Si dangling bond (backed by three N) with the Si replaced by Sb, near the interface of Si3N4 on the polar faces of Al0.25Ga0.75N, 5.1 Å deep in a-Si3N4 on N-face Al0.25Ga0.75N (000-1), interface 2 by HSE (remark: one site in one model; this method missed its lab check) => isotropic part of the 121Sb hyperfine tensor at the atom with the largest spin, charge state -1 -154.6 MHz